Computed values

* H-Si(100) surface (2×1, 1 H on each dimer atom), etch step (*O)(*Si)(*SiH)SiF + HF(g) → (*Si)(*SiH)SiF2···*OH (HF adding across the Si-O back bond; O inserted in one of its back bonds), 1.18 nm² cell: HSE06-D3(BJ)//r2SCAN+rVV10 with a CCSD(T) cluster correction (remark: r2SCAN+rVV10 missed its lab check on barriers) E_act (adsorbed reactants → TS) 1.33 eV, ETS (relative to separated reactants) 0.99 eV, reverse activation barrier 0.40 eV
* amorphous SiO2 with 4.1 OH/nm², reaction C2H3O2* + H2O → AcOH + OH* at a full inhibitor layer of acetic acid (bound by AcOH + OH* → C2H3O2* + H2O; 3.4 per nm²), 1.45 nm² cell: r2SCAN+rVV10 (remark: this method missed its lab check on layers' densities and losses; one patch of a glass that a learned potential made; the saddle covers only part of the step; the slab has a lower form) surface reaction barrier starting from the adsorbed state 0.53 eV, apparent activation energy relative to the separated reactants -0.09 eV